Computed values

DFT-r2SCAN gives Hf6ScInN2 (Amm2) an average bond length from Sc to its 11 closest atoms of 3.135 Å.
PBEsol+DMFT gives CdCu2S2Se2V (Fmm2) (lattice fixed to that of Cu2CdSnS2Se2) a calculated energy gap of 0.0 eV.
MACE-MPA-0 (machine-learned potential) gives CN2OZr4 (P2/m) an average volume per atom of 12 A^3/atom.
DFT-PBEsol gives BGaInP3 (P3m1) (remark: doubtful: the gap is so narrow that the bands may be inverted) a me* of 0.14 mₑ.
HISS+SOC gives Hg3SeTe2 (I-4m2) (-0.75% uniaxial strain along [100]) an average volume per atom of 32 A^3/atom.
GW (G0W0@LDA) predicts that Na2YBiO4 (P2/m) (at 7.5 GPa) has a calculated energy gap of 3.6 eV.
BLYP gives GaTa2 (I4/mmm) a N(E) within ~0.2 eV of EF of 0.822 states/eV per atom and a mean Fermi velocity ⟨vF⟩ of 3.135 10⁵ m/s.
DFT-HSE06 gives Al2MgO4 (Cmcm) (uniaxially strained by +1% along [001]) a calculated minimum direct band gap of 7.034 eV.